{"compound": "TiSi", "space_group": "Pnma, no. 62", "system": "vacancy-assisted copper migration, Ti-site substitution plus Ti vacancy, b < c < a cell convention", "method": "PBEsol on r²SCAN geometries", "remark": "the same calculation in r2SCAN missed its lab check", "extrinsic diffusion activation energy (fixed vacancy concentration) [eV]": 2.91}
{"compound": "Sb4 supported on trimethylsilylated α-cristobalite SiO2(101) with OSiMe3 and OH surface densities of 2.4 and 2.4 nm⁻², respectively", "system": "unreacted with the surface", "method": "HSE06+D3(BJ)//r²SCAN+rVV10", "remark": "the same calculation in r2SCAN+rVV10 missed its lab check; may include a change of the surface itself; the flat form isn't level", "total energy difference, heaped or upright configuration minus flat-lying configuration [eV]": -1.84}